Simulation summary

rev-vdW-DF2 run on the reaction MoO2F2(g) + 3/2 N2H4(g) → Mo(s) + 3/2 N2(g) + 2 H2O(g) + 2 HF(g) (remark: this method missed its lab check, putting depositions too far uphill) finished: electronic reaction energy = 0.11 eV, reaction free energy with each gas at 1 bar (200 °C) = -2.06 eV, reaction free energy with each gas at 1 bar (300 °C) = -2.46 eV, reaction free energy with each gas at 1 bar (400 °C) = -2.87 eV